Computed values

| Compound | Symmetry | Method | net magnetization [μB/atom] |
|---|---|---|---|
| Co₆Al₅Si | Cmmm, #65 | HSEsol | 0.25 |